Calculated properties

r2SCAN run on Ge4Si (I41/amd), (001) surface, 14.0 Å film, hydrogen-capped finished: EA = 3.58 eV
r2SCAN run on SrPtPoO6 (P312), (11-20) surface, 8.1 Å film (remark: doubtful: the cell isn't fully relaxed) finished: EA = 5.66 eV
HSE06 run on Pb4Se3Te (P4/mmm), (110) surface, 9.3 Å film finished: EA = 3.61 eV
HSEsol run on mercury indium selenide Hg2InSe (C2/m, no. 12), (010) surface, 10.2 Å thin film finished: EA = 4.45 eV
sX-LDA run on TeS2 (tellurium disulfide) (C2, no. 5), 2D sheet, layer count 1 finished: EA = 3.99 eV
PBEsol run on GdS2 (gadolinium disulfide) (P2_1/c, no. 14), (001) surface, 3.9 Å thin film finished: EA = 4.39 eV
optPBE-vdW run on Na6AsBi (P-6m2), (11-20) surface, 10.5 Å film finished: EA = 3.37 eV
PBEsol run on Cs5HBr4(001) surface (I4/mmm, no. 139), 17.6 Å thin film finished: EA = 1.11 eV
rev-vdW-DF2 run on tsumgallite (HGaO2), (010) surface, 7.4 Å thin film finished: EA = 4.28 eV
HISS+SOC run on CsPbBr3 (Cmcm), (100) surface, 6.7 Å film finished: EA = 3.55 eV
PBEsol run on ScCuSSe(100) surface (C2/m, no. 12), 18.6 Å thin film finished: EA = 4.21 eV
HSEsol run on CuGaOS(001) surface (P2_1/c, no. 14), 14.7 Å thin film finished: EA = 3.86 eV
r2SCAN run on yttrium molybdenum nitride YMoN3 (Ama2, no. 40), (100) surface, 3.7 Å thin film finished: EA = 2.87 eV
WC run on yttrium indium iodide YInI6, neutral yttrium-on-indium antisite defect (YIn) in a sheet, 32 atoms per supercell finished: EA = 4.47 eV
HSE06+D3 run on hafnium zirconium titanium sulfide HfZrTiS6 (Cm, no. 8), 2D sheet, layer count 1 finished: EA = 5.29 eV
HSE03 run on thallium indium iodide TlIn4I5 (Immm, no. 71), (100) surface, 7.2 Å thin film finished: EA = 3.38 eV